First-principles data

L12 TiCo3 (space group Pm-3m), +0.75% biaxial strain in the (001) plane
functional: MEAM (force field)
energy relative to the unstrained cell: 1.171 meV/atom
mean in-plane stress, positive in tension: 2.123 GPa

MgYPdRh (space group F-43m)
functional: LDA
remark: without LO-TO splitting
highest zone-center phonon: 259 cm⁻¹

Ta3MoAsP3 (space group Amm2)
functional: r2SCAN
calculated band gap: 0.00 eV

MgZrIrIn (space group F-43m), under biaxial strain of +3% in the (001) plane
functional: PBEsol
volume: 17.9 Å³ per atom

Mg3Zn3S2TeSe3 (space group Cm)
functional: PBEsol
transverse speed of sound in a polycrystal: 2.253 km/s
elastic Debye temperature: 261.1 K

InZn2 (space group C2/m)
functional: PBEsol
mean distance from the Zn site to its 13 nearest neighbours: 2.974 Å

ordered Na0.5Li0.5Cl (space group Amm2)
functional: PET-OMat-S (machine-learned potential)
volume: 24.4 Å³ per atom

HfAuCu4 (space group F-43m), under 8 GPa
functional: PET-OMat-S (machine-learned potential)
remark: without LO-TO splitting
highest zone-center phonon: 367 cm⁻¹

SbAl3P4 (space group P3m1)
functional: r2SCAN
density: 2.960 g/cm³
mean distance to the nearest neighbour: 2.401 Å
lattice constant a: 3.891 Å
lattice constant c: 13.97 Å
mean distance from the Sb site to its 4 nearest neighbours: 2.758 Å

krypton (space group P6_3/mmc), under 3 GPa
functional: SCAN+rVV10
volume: 33.1 Å³ per atom

CaCu4P2 (space group R-3m)
functional: PBEsol
lowest optical phonon at the zone centre (negative if imaginary): 95.05 cm⁻¹

ordered Mg0.4Cd0.6Se0.4Te0.6 (space group Imm2), under 2 GPa
functional: r2SCAN
volume: 30.5 Å³ per atom